First-principles data

Hf₂In₅, (100)-oriented film, around 10 angstroms thick, outermost indium swapped out for zinc by DFT (PBEsol) → density of electronic states g(E) within roughly 0.2 eV on either side of the Fermi level 0.760 states/eV per atom
ScHfZn₂(110) surface in P4/mmm, film thickness 6.9 Å by optB88-vdW → density of electronic states g(E) within roughly 0.2 eV on either side of the Fermi level 1.169 states/eV per atom
Sc3AuAl2 in P4/mmm, (110) surface, 12.0 Å film by HSE06 hybrid DFT → density of electronic states g(E) within roughly 0.2 eV on either side of the Fermi level 0.468 states/eV per atom
ruthenium monoboride (RuB) in P6₃/mmc, (10-10) surface plane, film thickness 9.8 Å by DFT (PBEsol) → density of electronic states g(E) within roughly 0.2 eV on either side of the Fermi level 0.422 states/eV per atom
Hf8Sn in I4/mmm, (110) surface, 13.4 Å film by HISS → density of electronic states g(E) within roughly 0.2 eV on either side of the Fermi level 1.103 states/eV per atom
aluminum (Al) in R-3m by r2SCAN meta-GGA → density of electronic states g(E) within roughly 0.2 eV on either side of the Fermi level 0.379 states/eV per atom, average electron speed at the Fermi level 13.02 10⁵ m/s
Sc₂Cu₂In(100) surface in P4/mbm, film thickness 3.6 Å by DFT (PBEsol) → density of electronic states g(E) within roughly 0.2 eV on either side of the Fermi level 1.142 states/eV per atom
SrMgZn, (001)-oriented film, thickness t ≈ 8 Å (ordered-cell indices), Ca substitution at the outermost Sr sites by LDA+U+SOC → density of electronic states g(E) within roughly 0.2 eV on either side of the Fermi level 0.713 states/eV per atom
InGa₂Sb₃(110) surface in C222₁, film thickness 12.0 Å by DFT (PBEsol) → density of electronic states g(E) within roughly 0.2 eV on either side of the Fermi level 0.416 states/eV per atom
Fe₃Ga₂(10-11) surface in R-3m, film thickness 6.7 Å by DFT (PBEsol) → density of electronic states g(E) within roughly 0.2 eV on either side of the Fermi level 0.823 states/eV per atom, near-E_F spin polarization -36.63 %, highest spin magnetic moment among all atomic sites 2.736 Bohr magnetons
GdCu₂In, (110)-oriented film, with a thickness of about 9 Å by DFT (PBEsol) → density of electronic states g(E) within roughly 0.2 eV on either side of the Fermi level 0.714 states/eV per atom, near-E_F spin polarization -14.87 %, highest spin magnetic moment among all atomic sites 6.990 Bohr magnetons
MgNd₂Ni₂ in P4/mbm by LDA+U → density of electronic states g(E) within roughly 0.2 eV on either side of the Fermi level 0.715 states/eV per atom, near-E_F spin polarization 7.08 %, highest spin magnetic moment among all atomic sites 2.910 Bohr magnetons
Ag₂CuAl₂(010) surface in Imm2, film thickness 3.8 Å by DFT (PBEsol) (remark: doubtful) → density of electronic states g(E) within roughly 0.2 eV on either side of the Fermi level 0.373 states/eV per atom
BaNiAuP in P4/nmm by DFT (PBEsol) → density of electronic states g(E) within roughly 0.2 eV on either side of the Fermi level 0.625 states/eV per atom, polycrystalline shear modulus in the Voigt-Reuss-Hill approximation 30.20 GPa, Young's modulus (Voigt–Reuss–Hill average) 79.77 GPa, elastic constant C11 134.4 GPa, elastic constant C12 46.82 GPa, elastic constant C13 48.98 GPa
Hf3RhPd2Al3 in P-62m, (10-10) surface, 18.6 Å film by HSE06 hybrid DFT → density of electronic states g(E) within roughly 0.2 eV on either side of the Fermi level 0.446 states/eV per atom
Zr₃Au(110) surface in P4/mmm, film thickness 6.8 Å by MS-B86bl → density of electronic states g(E) within roughly 0.2 eV on either side of the Fermi level 1.371 states/eV per atom
Y₂Sb(100) surface in P4/nmm, film thickness 11.0 Å by r2SCAN meta-GGA → density of electronic states g(E) within roughly 0.2 eV on either side of the Fermi level 1.048 states/eV per atom
Y3Ag2Al in P4/mmm by DFT (PBEsol) → density of electronic states g(E) within roughly 0.2 eV on either side of the Fermi level 0.663 states/eV per atom
ordered Hf₀.₅Zr₀.₅Ge in Pmc2₁ by r2SCAN+D3(BJ) → density of electronic states g(E) within roughly 0.2 eV on either side of the Fermi level 0.191 states/eV per atom
Ti₂ZnAl₃(100) surface in Cmmm, film thickness 7.7 Å by DFT-LDA → density of electronic states g(E) within roughly 0.2 eV on either side of the Fermi level 0.667 states/eV per atom
Sc2InS, (11-20) film, about 9 Å thick (on the ordered crystal's own axes), with Se for the outermost S by r2SCAN meta-GGA → density of electronic states g(E) within roughly 0.2 eV on either side of the Fermi level 0.679 states/eV per atom
InTeS in Cmcm by r2SCAN meta-GGA → density of electronic states g(E) within roughly 0.2 eV on either side of the Fermi level 0.135 states/eV per atom
IrRhNi₂Al₄ in P4/mmm by DFT (PBEsol) → density of electronic states g(E) within roughly 0.2 eV on either side of the Fermi level 0.405 states/eV per atom, polycrystalline shear modulus in the Voigt-Reuss-Hill approximation 88.85 GPa, Young's modulus (Voigt–Reuss–Hill average) 232.0 GPa, elastic constant C11 290.0 GPa, elastic constant C12 140.9 GPa, elastic constant C13 172.1 GPa
ScTi₂N₂(010) surface in Immm, film thickness 4.1 Å by DFT (PBEsol) → density of electronic states g(E) within roughly 0.2 eV on either side of the Fermi level 0.707 states/eV per atom
TiW2 in I4/mmm, (110) surface, 11.1 Å film by r2SCAN meta-GGA → density of electronic states g(E) within roughly 0.2 eV on either side of the Fermi level 0.885 states/eV per atom
YIrSi(010) surface in Pnma, film thickness 4.2 Å by DFT (PBEsol) → density of electronic states g(E) within roughly 0.2 eV on either side of the Fermi level 0.829 states/eV per atom
Ti₂TaNb₈(001) surface in C2/m, film thickness 12.3 Å by BEEF-vdW → density of electronic states g(E) within roughly 0.2 eV on either side of the Fermi level 1.504 states/eV per atom
SrPtCuAl₅(010) surface in Imm2, film thickness 18.2 Å by HSE06 hybrid DFT → density of electronic states g(E) within roughly 0.2 eV on either side of the Fermi level 0.247 states/eV per atom
BaRhCu₂(11-20) surface in R-3m, film thickness 8.5 Å by r2SCAN+SOC → density of electronic states g(E) within roughly 0.2 eV on either side of the Fermi level 0.516 states/eV per atom
Sc5Si3 in I4/mcm, (101) surface, 4.8 Å film by r2SCAN meta-GGA → density of electronic states g(E) within roughly 0.2 eV on either side of the Fermi level 1.132 states/eV per atom
Zr₂TiRh₃(001) surface in Immm, film thickness 7.3 Å by HSE06 hybrid DFT → density of electronic states g(E) within roughly 0.2 eV on either side of the Fermi level 0.465 states/eV per atom
CaIr₂SiGe(100) surface in P4/nmm, film thickness 6.2 Å by DFT-LDA → density of electronic states g(E) within roughly 0.2 eV on either side of the Fermi level 0.521 states/eV per atom